Simulation summary

We ran rev-vdW-DF2 on a layer of atomic O on the Al-terminated Al3Ta(110) surface (4.3 O atoms/nm²) (remark: this method missed its lab check on pure metals) and found that its mean adsorption energy per O atom (O taken from gaseous H2O minus H2, negative if exothermic) is -1.76 eV.